Calculated properties

ScZr2TlC2S2(0001) (#166) / r²SCAN / work function φ: 3.61 eV
Sr2Th3CSb3(10-10) (#193) / r²SCAN / work function φ: 3.59 eV
Zr2W3Re(110) (#212) / r²SCAN / work function φ: 4.02 eV
UTaC2(212) (#62) / r²SCAN / work function φ: 3.39 eV